A two-dimensional crystal of Br2 Nb1 O1 (space group #5) (thickness 1 layer) was studied in MACE-MPA-0+D3(BJ) (machine-learned potential), where its cleavage energy E_cl equals 0.3 J/m^2. Within r2SCAN+D3(BJ), a two-dimensional crystal of Rh1 S8 Sb3 (space group #166) (thickness 1 layer) is found to have a cleavage energy E_cl of 0.4 J/m^2. A sheet of InBiS (space group C2/m) (3 layers) was studied in r2SCAN+D3(BJ), where its cleavage energy E_cl equals 0.4 J/m^2. Within MACE-MPA-0+D3(BJ) (machine-learned potential), a sheet of HRhS2 (space group Pmn21) (2 layers) is found to have a cleavage energy E_cl of 0.5 J/m^2. A two-dimensional crystal of Si1 Te1 (space group #36) (number of layers: 2) was studied in HSE06+D3, where its cleavage energy E_cl equals 0.2 J/m^2. Within MACE-MPA-0+D3(BJ) (machine-learned potential), a two-dimensional crystal of F8 Mg1 O2 V2 (space group #12) (number of layers: 3) is found to have a cleavage energy E_cl of -0.1 J/m^2. Within rVV10, a two-dimensional crystal of Br1 H1 S1 Zr1 (space group #160) (number of layers: 4) is found to have a cleavage energy E_cl of 0.6 J/m^2. Within PET-OMat-S+D3(BJ) (machine-learned potential), a two-dimensional crystal of Hf1 S1 Se1 (space group #11) (thickness 1 layer) is found to have a cleavage energy E_cl of 0.4 J/m^2. A sheet of PtSe2 (space group R-3m) (1 layer) was studied in rVV10, where its cleavage energy E_cl equals 0.5 J/m^2. A two-dimensional crystal of Mo1 S3 Se1 W1 (space group #31) (number of layers: 3) was studied in r2SCAN+D3(BJ), where its cleavage energy E_cl equals 0.5 J/m^2. Within vdW-DF-C09, a sheet of BiAsSe3 (space group R3m) (1 layer) is found to have a cleavage energy E_cl of 0.4 J/m^2. Within r2SCAN+D3(BJ), a two-dimensional crystal of Bi2 Sb2 Sc2 Te9 (space group #8) (number of layers: 2) is found to have a cleavage energy E_cl of 0.3 J/m^2. Within LDA, a two-dimensional crystal of Hf1 S8 Zr3 (space group #166) (number of layers: 2) is found to have a cleavage energy E_cl of 0.3 J/m^2. A two-dimensional crystal of F1 Ga1 Se1 (space group #58) (number of layers: 2) was studied in SevenNet-l3i5+D3(BJ) (machine-learned potential), where its cleavage energy E_cl equals 0.3 J/m^2. Within rVV10, a two-dimensional crystal of Bi1 Br6 Rh1 (space group #5) (number of layers: 2) is found to have a cleavage energy E_cl of 0.3 J/m^2. A sheet of Sb2SSe2 (space group R3m) (1 layer) was studied in HSE06+D3, where its cleavage energy E_cl equals 0.2 J/m^2. Within r2SCAN+D3(BJ), a two-dimensional crystal of Te6 Ti1 Zr2 (space group #12) (number of layers: 2) is found to have a cleavage energy E_cl of 0.4 J/m^2. Within r2SCAN+D3(BJ), a two-dimensional crystal of Se10 Sn3 V2 (space group #12) (thickness 1 layer) is found to have a cleavage energy E_cl of 0.3 J/m^2. Within r2SCAN+D3(BJ), a two-dimensional crystal of Ge1 Rh1 Te3 (space group #148) (thickness 1 layer) is found to have a cleavage energy E_cl of 0.4 J/m^2. A two-dimensional crystal of Bi1 F1 S1 (space group #156) (number of layers: 2) was studied in LDA, where its cleavage energy E_cl equals 0.4 J/m^2. Within r2SCAN+rVV10, a sheet of orthorhombic GeS (space group Pnma) (2 layers) is found to have a cleavage energy E_cl of 0.5 J/m^2. A two-dimensional crystal of Al1 Ga1 S1 Se1 (space group #164) (number of layers: 2) was studied in rVV10, where its cleavage energy E_cl equals 0.3 J/m^2. A sheet of CaI2 (space group R-3m) (1 layer) was studied in r2SCAN+D3(BJ), where its cleavage energy E_cl equals 0.2 J/m^2. A two-dimensional crystal of Nb1 Te2 (space group #194) (number of layers: 2) was studied in rVV10, where its cleavage energy E_cl equals 0.5 J/m^2.